* adsorption structure of BH3 on bare, non-hydroxylated m-HfO2(-111), molecular adsorption, coverage 0.76 nm⁻²: r2SCAN+rVV10 (remark: not checked against measurements; counts from the monomer, though the vapour can be largely dimers) adsorption energy, negative when adsorption is favourable -2.40 eV
* HCl at the clean hexagonal La2O3(0001) surface, molecular adsorption, coverage 0.83 nm⁻²: RPA@PBEsol//r2SCAN+rVV10 (remark: not checked against measurements; at best metastable, as a reacted form is lower in r2SCAN+rVV10) adsorption energy, negative when adsorption is favourable -0.20 eV
* Si(OMe)4 adsorbed on α-cristobalite SiO2(101) with 4.9 single silanols per nm², molecular adsorption, coverage 0.61 nm⁻²: r2SCAN+rVV10 (remark: this method missed its lab check) adsorption energy, negative when adsorption is favourable -1.02 eV
* AlCl3 on O-precovered Pt(111) (quarter monolayer, fcc hollows, 2×2 periodicity), molecular adsorption, coverage 0.94 nm⁻²: rev-vdW-DF2 (remark: not checked against measurements; counts from the monomer, though the vapour can be largely dimers) adsorption energy, negative when adsorption is favourable -1.77 eV
* BuNH2 adsorbed on diamond(100)-(2×1), with one H on each dimer atom, molecular adsorption, coverage 0.99 nm⁻²: r2SCAN+rVV10 (remark: not checked against measurements) adsorption energy, negative when adsorption is favourable -0.43 eV
* HiPr-amd adsorbed on Si-terminated CoSi2(111), HiPr-amd: N,N'-diisopropylacetamidine: r2SCAN+rVV10//rev-vdW-DF2 (remark: the same calculation in rev-vdW-DF2 missed its lab check) surface binding energy of the adsorbate, E_b (negative if bound) -1.76 eV, formation energy relative to CH4(g), NH3(g) and H2(g) 5.84 eV
* HfCp2Cl2 adsorbed on bare Ru(0001), molecular adsorption, coverage 0.99 nm⁻²: rev-vdW-DF2 (remark: the same calculation in r2SCAN+rVV10 missed its lab check; at best metastable, as a reacted form is lower in r2SCAN+rVV10) adsorption energy, negative when adsorption is favourable -1.75 eV
* COS adsorbed on Si(100)-(2×1), with one OH and one H on each dimer, and every OH on the same side of the row, coverage 0.85 per nm², intact: rev-vdW-DF2//r2SCAN+rVV10 (remark: not checked against measurements; at best metastable, as a reacted form is lower in r2SCAN+rVV10) adsorption energy, negative when adsorption is favourable -0.23 eV
* acetylacetone (enol) adsorbed on hydroxylated monoclinic ZrO2(-111), with 4.5 bridging OH per nm², molecular adsorption, coverage 0.75 nm⁻²: rev-vdW-DF2//r2SCAN+rVV10 (remark: not checked against measurements; at best metastable, as a reacted form is lower in r2SCAN+rVV10; a bond of the surface opens) adsorption energy, negative when adsorption is favourable -1.01 eV
* cyclo[CH2CH2CH2CH2CHCH] adsorbed on Si/Ti-terminated C54-TiSi2(131) (axes a < b < c): r2SCAN+rVV10//rev-vdW-DF2 (remark: the same calculation in rev-vdW-DF2 missed its lab check) surface binding energy of the adsorbate, E_b (negative if bound) -1.28 eV, formation energy w.r.t. CH4(g) + H2(g) 4.63 eV
* Al(CH3CH(CH2)CH3)3 adsorbed on Al/Ir-terminated IrAl(110): rev-vdW-DF2 (remark: this method missed its lab check) surface binding energy of the adsorbate, E_b (negative if bound) -1.79 eV, formation energy w.r.t. Al(s) + CH4(g) + H2(g) 6.01 eV
* Mo/N-terminated β-Mo2N(001) with adsorbed MoI3: rev-vdW-DF2 (remark: this method missed its lab check; some starts fell apart, so it may be short-lived) surface binding energy of the adsorbate, E_b (negative if bound) -5.71 eV, formation energy w.r.t. Mo(s) + HI(g) + H2(g) -4.83 eV
* Co(CO)3(NO) on the Co/Si-terminated (100) surface of CoSi: optB88-vdW//rev-vdW-DF2 (remark: the same calculation in rev-vdW-DF2 missed its lab check; a pose with a barely broken bond is lower; some starts fell apart, so it may be short-lived) surface binding energy of the adsorbate, E_b (negative if bound) -1.93 eV, ΔE_f (vs. Co(s), CH4(g), H2O(g), NH3(g), H2(g)) 6.30 eV
* MoO2Cl2/Rh(111), clean surface, molecular adsorption, coverage 1.01 nm⁻²: vdW-DF2 (remark: the same calculation in r2SCAN+rVV10 missed its lab check; at best metastable, as a reacted form is lower in r2SCAN+rVV10) adsorption energy, negative when adsorption is favourable -1.07 eV
* chlorine adatom on nitrogen-precovered molybdenum (110) (7.1 × 10¹⁴ N atoms/cm²), simulation cell of 1.12 nm² in the surface plane: r2SCAN+rVV10//rev-vdW-DF2 (remark: the same calculation in rev-vdW-DF2 missed its lab check on clean surfaces; the layer rearranges into a higher form than its reference, and a lower one may exist) surface binding energy of the adsorbate, E_b (negative if bound) -3.86 eV, E_ads − E_ads(clean surface), positive if weaker 0.71 eV
* adsorbed XeF2 on hydroxylated bixbyite-type Y2O3(111), 3.1 bridging OH/nm², molecular adsorption, coverage 0.52 nm⁻²: RPBE-D3//r2SCAN+rVV10 (remark: not checked against measurements; at best metastable, as a reacted form is lower in r2SCAN+rVV10) adsorption energy, negative when adsorption is favourable -0.45 eV
* adsorbed H2 on a hydroxylated wurtzite ZnO(10-10) slab with 3.0 terminal OH, 3.0 bridging OH and 3.0 H2O per square nanometre, molecular adsorption, coverage 0.75 nm⁻²: r2SCAN+rVV10 (remark: not checked against measurements) adsorption energy, negative when adsorption is favourable -0.09 eV
* GeEt4 adsorbed on hydroxylated α-Al2O3(0001), with 15.3 bridging OH per nm², molecular adsorption, coverage 0.73 nm⁻²: rev-vdW-DF2//r2SCAN+rVV10 (remark: not checked against measurements) adsorption energy, negative when adsorption is favourable -0.62 eV
* AlCl3/fluorinated rutile-GeO2(110) (F_t 5.6 nm⁻², F_br 5.6 nm⁻²), molecular adsorption, coverage 0.93 nm⁻²: RPBE-D3//r2SCAN+rVV10 (remark: not checked against measurements; the gap nearly closes, so it's sensitive to the cell and method; depends on the slab's thickness; counts from the monomer, though the vapour can be largely dimers; at best metastable, as a reacted form is lower in r2SCAN+rVV10) adsorption energy, negative when adsorption is favourable -0.70 eV
* Si(OEt)4 adsorbed on bare amorphous InGaZnO4, molecular adsorption, coverage 0.86 nm⁻²: HSE06-D3//r2SCAN+rVV10 (remark: not checked against measurements; one small patch, and a learned potential made the glass; at best metastable, as a reacted form is lower in r2SCAN+rVV10) adsorption energy, negative when adsorption is favourable -2.45 eV
* CF2/Pd(111), clean surface, molecular adsorption, coverage 0.95 nm⁻²: r2SCAN+rVV10 (remark: this method missed its lab check) adsorption energy, negative when adsorption is favourable -2.88 eV
* CH3NH2 adsorbed on Hf/N-terminated HfN(100): r2SCAN+rVV10//rev-vdW-DF2 (remark: the same calculation in rev-vdW-DF2 missed its lab check; the program warned about an electronic state) surface binding energy of the adsorbate, E_b (negative if bound) -1.34 eV, formation energy relative to CH4(g), NH3(g) and H2(g) -0.19 eV
* EtOH adsorbed on β-Si3N4(0001) with 6.0 NH2 and 6.0 NH per nm², molecular adsorption, coverage 0.67 nm⁻²: RPA+rSE@PBEsol//r2SCAN+rVV10 (remark: not checked against measurements) adsorption energy, negative when adsorption is favourable -0.53 eV
* NH3 adsorbed on GaAs(100)-(2×2), ending in As-S pairs, coverage 0.78 per nm², intact: HSE06-D3//r2SCAN+rVV10 (remark: not checked against measurements) adsorption energy, negative when adsorption is favourable -0.52 eV
* AlCpCl2 adsorbed on Al-terminated γ-TiAl(110): r2SCAN+rVV10//rev-vdW-DF2 (remark: the same calculation in rev-vdW-DF2 missed its lab check; the slab's lower magnetic state isn't used) surface binding energy of the adsorbate, E_b (negative if bound) -2.03 eV, E_form using solid Al and CH4, HCl and H2 gases as references 2.19 eV
* AlMe2Cl adsorbed on the bare Cu(111) surface, molecular adsorption, coverage 1.14 nm⁻²: r2SCAN+rVV10 (remark: this method missed its lab check; counts from the monomer, though the vapour can be largely dimers) adsorption energy, negative when adsorption is favourable -1.32 eV
* Si2H6 adsorbate on a tetragonal MoSi2(112) slab with Si termination and a pre-existing O adlayer of 12.1 atoms nm⁻², simulation cell of 1.24 nm² in the surface plane: optB88-vdW//rev-vdW-DF2 (remark: the same calculation in rev-vdW-DF2 missed its lab check on clean surfaces; the surface itself rearranges; the layer has a lower arrangement that the search missed; may include a further rebuilding of the surface) surface binding energy of the adsorbate, E_b (negative if bound) -0.74 eV
* F2 on the Ge(100)-(2×1):Cl surface, one Cl on every dimer atom, molecular adsorption, coverage 0.78 nm⁻²: ωB97M-V//r2SCAN+rVV10 (remark: not checked against measurements; at best metastable, as a reacted form is lower in r2SCAN+rVV10) adsorption energy, negative when adsorption is favourable -0.05 eV
* HF on the Al/Co-terminated (110) surface of CoAl: r2SCAN+rVV10//rev-vdW-DF2 (remark: the same calculation in rev-vdW-DF2 missed its lab check; the slab's lower magnetic state isn't used) surface binding energy of the adsorbate, E_b (negative if bound) -0.25 eV
* C2H2 adsorbed on Si0.5Ge0.5(100)-(2×1), with one H on each dimer atom, coverage 0.82 per nm², intact: ωB97M-V//r2SCAN+rVV10 (remark: not checked against measurements; one random arrangement of the alloy; at best metastable, as a reacted form is lower in r2SCAN+rVV10) adsorption energy, negative when adsorption is favourable -0.18 eV
* CH2CHCHCH2 on the N/Ti-terminated (100) surface of TiN: optB88-vdW//rev-vdW-DF2 (remark: the same calculation in rev-vdW-DF2 missed its lab check) surface binding energy of the adsorbate, E_b (negative if bound) -1.24 eV, formation energy w.r.t. CH4(g) + H2(g) 3.46 eV
* PCl3/Co(0001), clean surface, molecular adsorption, coverage 1.19 nm⁻²: rev-vdW-DF2 (remark: the same calculation in r2SCAN+rVV10 missed its lab check; at best metastable, as a reacted form is lower in r2SCAN+rVV10) adsorption energy, negative when adsorption is favourable -1.64 eV